Computed values

Q: What does r²SCAN give for Ti2AlC MAX phase (P63/mmc)?
A: The net magnetization is 0.00 μB per atom.

Q: What does r²SCAN give for Ir₂Al₃ (I4/mmm)?
A: The heat of formation is -0.84 eV per atom.

Q: What does r2SCAN with the gap of HSE06, with independent particles give for bixbyite In2O3 (Ia-3)?
A: The max. principal optical refractive index extrapolated to zero photon energy is 1.99 and the oscillator energy in the single-oscillator model of refractive index dispersion is 8.0 eV.

Q: What does r2SCAN+rVV10, from the optical spectrum give for LiY2MgSn2Bi2 (P-4m2)?
A: The free-carrier plasma energy is 3.70 eV.

Q: What does HSE06 give for AlN (aluminum nitride) (P4₂/mnm)?
A: The net magnetization is 0.00 μB per atom.

Task: estimate the r²SCAN result for La₄InS₃ (Pm3̄m).
Answer: r2SCAN resistivity of a square wire of width 8 nm at room temperature 50.0 uOhm cm

Task: estimate the HSE06 result for ThTi3O8 (P2/c).
Answer: heat of formation -3.38 eV per atom

Q: What does r2SCAN+U give for Ba₃WO₆ (tribarium tungstate) (I4₁/a) (temperature: 300)?
A: The κph ∥ c (300 K, BTE, r2SCAN with Hubbard U) is 0.77 W m-1 K-1.